* CoCu in R-3m, (11-20) surface plane, thickness t = 3.7 Å: r2SCAN WF 4.36 eV
* Hf2Sn2S3Se5 in P3m1, As substituting for Se (site 3 of 5), 1 in 15: vdW-DF3-opt1 calculated electronic gap between occupied and empty levels 0.000 eV